ZnInGaO4 [R3m], Sc on Ga's site, ordered model, neutral by DFT (PBEsol) => distance between Sc and its 3 nearest O neighbours 2.00 Å, harmonic scandium–oxygen stretch constant for the 3 closest oxygen atoms 9.2 eV/Å², 4th to 5th shortest Sc–O interatomic distance 2.07 Å, Sc–O stretching force constant for the 4th to 5th nearest O atoms 5.0 eV/Å²